Simulation summary

| compound | symmetry | method | reflectance (450 nm) [%] | reflectance (550 nm) [%] | reflectance (633 nm) [%] | reflectance (650 nm) [%] |
|---|---|---|---|---|---|---|
| ZnRu$_{6}$Hf$_{5}$ | Immm, #71 | r2SCAN | 46 | 48 | 49 | 49 |
| Ga$_{2}$Cu$_{3}$Ca$_{2}$ | C2/m, #12 | r2SCAN | 50 | 58 | 61 | 62 |
| Zn$_{4}$Au$_{4}$La$_{3}$ | Immm, #71 | r2SCAN | 54 | 59 | 63 | 64 |
| GaNi$_{6}$Ge | P4/mmm, #123 | r2SCAN | 61 | 70 | 69 | 70 |
| PtPd$_{4}$Mg$_{5}$ | P4/mmm, #123 | r2SCAN | 55 | 63 | 69 | 70 |
| In$_{5}$IrZr | P4/mmm, #123 | r2SCAN | 48 | 51 | 52 | 51 |
| EuHgSn | P63mc | r2SCAN | 62 | 65 | 60 | 58 |
| TiPd2Pt | Amm2 | r2SCAN | 62 | 61 | 63 | 63 |